## InP (space group F-43m, cubic), C_P at the In core of the 90° Shockley partial dislocation, Burgers vector 1/6⟨112⟩, line along ⟨110⟩, glide plane (111), core structure: glide set, with the double-period reconstruction, one defect per 16.7 Å of line
r2SCAN results
d_NN(C), bulk, q = -1: 2.22 Å
Lowdin charge of C, bulk defect in charge state -1: -0.84 e

## SiC (space group P6_3mc, hexagonal), C replacing Si at the C-core 90-degree Shockley partial dislocation in the basal plane, 4H polytype, Burgers vector 1/3⟨1-100⟩, line along ⟨11-20⟩, glide plane (0001), core structure: glide set, with the double-period reconstruction, one defect per 12.3 Å of line
r2SCAN results
nearest-neighbor distance of C at the dislocation core, charge state 0: 1.60 Å
Löwdin atomic charge of C at the dislocation core (defect charge state 0): 0.10 e
core-centre distance of the minimum-energy site, charge 0: 3.2 Å
percentage excess in Voronoi volume, in the pristine core, at its preferred site in charge state 0: -5.8 %